{"formula": "fcc elemental ruthenium", "xc": "PET-OMAD-S (machine-learned potential)", "νH": 0.241, "polycrystalline P-wave velocity [km s⁻¹]": 6.913, "speed of sound (shear waves, polycrystal) [km s⁻¹]": 4.038, "Debye temperature (elastic) [K]": 561.8, "lab value": "Ru (P63/mmc): longitudinal speed of sound 6.534 km/s (298 K), Debye temperature 600 K (0 K); Ru (hcp, P63/mmc): Poisson's ratio 0.25, transverse speed of sound 3740 m/s"}
{"formula": "CuMn2Si", "sg": "P4/mmm", "xc": "GGA-PBEsol", "νH": 0.279, "polycrystalline P-wave velocity [km s⁻¹]": 6.590, "speed of sound (shear waves, polycrystal) [km s⁻¹]": 3.646, "Debye temperature (elastic) [K]": 535.0}